{"compound": "isolated slab with 4 metal-atom layers built from bulk ferroelectric Pca21 ZrO₂ in the (010) orientation", "system": "bulk P along [001], H₂O surface density of 2 per 27 Å² on each of the two faces", "method": "PBEsol on r²SCAN+rVV10 geometries", "remark": "not checked against measurements; it may have no barrier to the lower form; sensitive to the arrangement of H; only metastable", "magnitude of the difference between its faces' vacuum levels [eV]": 0.00}
{"compound": "isolated slab with 6 metal-atom layers built from bulk P42/nmc HfO₂ in the (110) orientation", "system": "indexed with a = 3.6 Å, b = 3.6 Å, c = 5.2 Å, coverage of 2 NH₃ per 26 Å² on each surface", "method": "r²SCAN on r²SCAN+rVV10 geometries", "remark": "not checked against measurements; the film left that phase as it relaxed, and what it became depends on the search; the phase may yet survive in DFT; sensitive to the arrangement of H", "magnitude of the difference between its faces' vacuum levels [eV]": 0.00}
{"compound": "a free-standing (110) film of 8 cation layers cut from monoclinic (P21/c) Hf0.5Zr0.5O2", "system": "Hf and Zr in alternate planes, with 3 H2O taken up on each face per 38 Å² cell", "method": "r²SCAN on r²SCAN+rVV10 geometries", "remark": "not checked against measurements; sensitive to the arrangement of H", "magnitude of the difference between its faces' vacuum levels [eV]": 0.11}
{"compound": "unsupported (101) thin film of I41/amd anatase TiO₂ with a thickness of 4 metal-atom layers", "system": "2×1 supercell, 2 × (NH substituted for O) per 39 Å² cell on each surface", "method": "HSE06 on r²SCAN+rVV10 geometries", "remark": "not checked against measurements; sensitive to the arrangement of H", "magnitude of the difference between its faces' vacuum levels [eV]": 0.01, "change in ionisation energy from the bare film (from the bulk band edge, mean of both faces) [eV]": -1.35}
{"compound": "isolated slab of 5 cation layers cleaved from bulk Fm-3m fluorite CeO₂ parallel to (111)", "system": "NH₃ uptake: 1 per 51 Å² per face", "method": "r²SCAN+rVV10", "remark": "not checked against measurements; sensitive to the arrangement of H", "magnitude of the difference between its faces' vacuum levels [eV]": 0.00, "change in ionisation energy from the bare film (from the bulk band edge, mean of both faces) [eV]": -1.23}
{"compound": "free-standing (011̄2)-cut membrane of corundum-structured Al₂O₃ (R3̄c) comprising 8 cationic layers", "system": "indexed with a = 4.8 Å, b = 4.8 Å, c = 13.0 Å, coverage of 1 NH₃ per 24 Å² on each surface", "method": "r²SCAN on r²SCAN+rVV10 geometries", "remark": "not checked against measurements; sensitive to the arrangement of H", "magnitude of the difference between its faces' vacuum levels [eV]": 0.01}